Within DFT-PBEsol, hexagonal Mn-Fe compound Mn$_5$Fe in P$\bar{6}$m2, no. 187 is found to have a formation energy from the elements of 0.0 eV atom⁻¹.

Within rVV10, rhombohedral Ge$_2$Sb$_4$Se$_3$Te$_5$ in R3m, no. 160 is found to have a formation energy from the elements of -0.2 eV atom⁻¹.

Within hybrid DFT (HSE06), tetragonal Rh-Ag-Sn compound Rh$_2$AgSn$_2$ in P4/mbm, no. 127 (remark: doubtful: it includes the strain energy of another functional's geometry) is found to have a formation energy from the elements of -0.5 eV atom⁻¹.

tetragonal Mg-Ga-Sn compound Mg$_4$GaSn$_5$ in P4/mmm, no. 123 was studied in r2SCAN+D3(BJ)-ATM, where its formation energy from the elements equals 0.0 eV atom⁻¹.

Cu2CdGeSe4 in Pmn21 was studied in DFT (r2SCAN), where its formation energy from the elements equals -0.4 eV atom⁻¹.

Within hybrid DFT (HSE06), tetragonal La-Ag-Zn-Cu compound La$_{10}$Ag$_8$ZnCu in I4/mmm, no. 139 (remark: doubtful: it includes the strain energy of another functional's geometry) is found to have a formation energy from the elements of -0.3 eV atom⁻¹.

Within DFT (r2SCAN), monoclinic Cu-Ni-Sn compound Cu$_2$Ni$_3$Sn$_2$ in Cm, no. 8 is found to have a formation energy from the elements of 0.1 eV atom⁻¹.

NiAlO4 in Pmmm was studied in BEEF-vdW, where its formation energy from the elements equals -1.4 eV atom⁻¹.

Co2Pd2Ni in R3m was studied in hybrid DFT (HSE06) (remark: doubtful: it includes the strain energy of another functional's geometry), where its formation energy from the elements equals 0.0 eV atom⁻¹.

monoclinic TiVSn$_2$S$_8$ (titanium vanadium tin sulfide) in P2/m, no. 10 was studied in rVV10, where its formation energy from the elements equals -0.8 eV atom⁻¹.

BaSrNH in Cm was studied in optB88-vdW (remark: doubtful: it includes the strain energy of another functional's geometry), where its formation energy from the elements equals -0.7 eV atom⁻¹.

Within DFT (r2SCAN), cubic Mn-Co-Zn-In compound Mn$_4$Co$_8$ZnIn$_3$ in Pm$\bar{3}$m, no. 221 (remark: doubtful) is found to have a formation energy from the elements of 0.0 eV atom⁻¹.

MnSn4Se5 in I4 was studied in DFT-PBEsol, where its formation energy from the elements equals -0.4 eV atom⁻¹.

Within BEEF-vdW, tetragonal LaRuCoB$_2$ (lanthanum ruthenium cobalt boride) in I$\bar{4}$m2, no. 119 (remark: doubtful: it includes the strain energy of another functional's geometry) is found to have a formation energy from the elements of -0.4 eV atom⁻¹.

Within DFT-PBEsol, PtTe2 in Pnma is found to have a formation energy from the elements of -0.4 eV atom⁻¹. As measured, PtTe2 (P-3m1) has a formation enthalpy of -14 kcal/mol (298 K).

tetragonal Fe-Ir compound Fe$_8$Ir in I4/mmm, no. 139 was studied in vdW-DF-C09 (remark: doubtful: it includes the strain energy of another functional's geometry), where its formation energy from the elements equals 0.0 eV atom⁻¹.